An ordered monolayer of the phosphonic acid C12H27O3P (R-PO(OH)2 → RPO3H* + ½ H2, R = dodecyl) on bare Cu(111) (5.21 molecules per nm², 2 per cell) was studied in optB88-vdW on rev-vdW-DF2 geometries (remark: not checked against measurements), where its SAM formation energy per molecule vs the unfunctionalized surface and gas-phase precursor (negative if exothermic) equals -2.79 eV.

Within BEEF-vdW on rev-vdW-DF2 geometries, an ordered monolayer of the thiol C11H22S (R-SH → RS* + H*, R = undec-10-enyl, H* on a surface anion) on TiO2 (anatase, (101) surface, no adsorbates) (5.17 molecules/nm², 2 per cell) (remark: not checked against measurements; protons moved, so the layer isn't quite the equation's product) is found to have a SAM formation energy per molecule vs the unfunctionalized surface and gas-phase precursor (negative if exothermic) of -0.87 eV.

An ordered monolayer of the alkyne C6H10 (R-C≡CH → RCC* + ½ H2, R = butyl) on clean Co(0001) (4.76 molecules/nm², 1 per cell) was studied in optB88-vdW on rev-vdW-DF2 geometries (remark: not checked against measurements), where its SAM formation energy per molecule vs the unfunctionalized surface and gas-phase precursor (negative if exothermic) equals -2.28 eV.

Within optB88-vdW on rev-vdW-DF2 geometries, an ordered monolayer of the amine C18H39N (R-NH2 → RNH2*, R = octadecyl) on bare W(110) (3.54 molecules per nm², 1 per cell) (remark: not checked against measurements) is found to have a SAM formation energy per molecule vs the unfunctionalized surface and gas-phase precursor (negative if exothermic) of -3.30 eV.

Within optB88-vdW on rev-vdW-DF2 geometries, an ordered monolayer of the amine C4H11N (R-NH2 → RNH2*, R = butyl) on bare (001)-oriented monoclinic HfO2 surface (3.79 molecules/nm², 1 per cell) (remark: not checked against measurements) is found to have a SAM formation energy per molecule vs the unfunctionalized surface and gas-phase precursor (negative if exothermic) of -2.02 eV.

An ordered monolayer of the phosphonic acid C11H25O4P (R-PO(OH)2 → RPO3H* + ½ H2, R = 11-hydroxyundecyl) on bare Mo(110) (4.77 molecules per nm², 1 per cell) was studied in BEEF-vdW on rev-vdW-DF2 geometries (remark: not checked against measurements), where its SAM formation energy per molecule vs the unfunctionalized surface and gas-phase precursor (negative if exothermic) equals -3.09 eV and its substrate work function before coating equals 4.79 eV.

An ordered monolayer of the sulfonic acid C10H5F17O3S (R-SO3H → RSO3* + H*, R = 1H,1H,2H,2H-perfluorodecyl, H* on a surface anion) on pristine (0001) face of the α polymorph of Al2O3 (2.56 molecules/nm², 1 per cell) was studied in BEEF-vdW on rev-vdW-DF2 geometries (remark: not checked against measurements), where its SAM formation energy per molecule vs the unfunctionalized surface and gas-phase precursor (negative if exothermic) equals -3.33 eV.

Within r²SCAN+rVV10 on rev-vdW-DF2 geometries, an ordered monolayer of the phosphonic acid C2H7O3P (R-PO(OH)2 → RPO3H* + ½ H2, R = ethyl) on bare Ru(0001) (3.97 molecules per nm², 1 per cell) (remark: not checked against measurements) is found to have a SAM formation energy per molecule vs the unfunctionalized surface and gas-phase precursor (negative if exothermic) of -2.46 eV and a substrate work function before coating of 5.17 eV.